First-principles data

Within PBE, GeO6Si2 in C2, monoclinic is found to have a computed lowest direct band-gap energy E_dir of 4.710 eV.
ordered In0.75Ga0.25N in Pm, monoclinic (ε_biax = -2% in the (001) plane) was studied in r2SCAN, where its computed lowest direct band-gap energy E_dir equals 0.376 eV.
Within PBE, a 2D sheet of WSe2 (tungsten diselenide) (both in-plane lattice constants changed by +1%) is found to have a computed lowest direct band-gap energy E_dir of 1.438 eV.
Within HSE06, Cu2GaAlO4 in P2/m is found to have a computed lowest direct band-gap energy E_dir of 2.848 eV.
γ-copper(I) bromide in F-43m, cubic (initially cubic ZB) was studied in GW (G0W0 from PBEsol), where its computed lowest direct band-gap energy E_dir equals 1.273 eV. Experimentally, it has a band gap of 2.94 eV (cubic, 300 K, direct).
corundum-type In2O3 in R-3c (+1.5% shear strain between [1-100] and [0001]) was studied in PBEsol, where its computed lowest direct band-gap energy E_dir equals 1.162 eV. Experiment gives unstrained In2O3 (cubic, Ia-3) a band gap of 2.8 eV.
Within HSE06@PBE, Na4O5Te in P-1, triclinic (at a pressure of 16 GPa) is found to have a computed lowest direct band-gap energy E_dir of 4.587 eV.
Al3AsSb2 in P3m1 (+3% biaxial strain in the (11-20) plane, other dimensions held) was studied in PBE0, where its computed lowest direct band-gap energy E_dir equals 1.310 eV.
Within HSE06, a 2D sheet of PtTe2 (platinum ditelluride) is found to have a computed lowest direct band-gap energy E_dir of 1.429 eV.
GeSi2 in C2/m (+3% biaxial strain in the (001) plane, other dimensions held) was studied in PBE+rVV10L, where its computed lowest direct band-gap energy E_dir equals 1.014 eV.
AgGaO4Zn2 in P2/m, monoclinic was studied in LDA, where its computed lowest direct band-gap energy E_dir equals 0.884 eV.
Within HSE06@PBE, AlAs4Ga2In in P-4m2, tetragonal (-1.2% uniaxial deformation along [100]) is found to have a computed lowest direct band-gap energy E_dir of 1.138 eV.
MgSbSe3 in R-3, rhombohedral was studied in PBE+D3(BJ), where its computed lowest direct band-gap energy E_dir equals 1.066 eV.
Within PBE, Cs4ZnCl6 in Im-3m (+3% uniaxial strain along [001], other dimensions held) is found to have a computed lowest direct band-gap energy E_dir of 4.076 eV.
Within GW (G0W0 from PBE), BaAlGeH in P3m1 (-2.25% uniaxial strain along [0001], other dimensions held) is found to have a computed lowest direct band-gap energy E_dir of 1.442 eV.
Within HSEsol, Ag3PO4 in P-43n is found to have a computed lowest direct band-gap energy E_dir of 1.817 eV.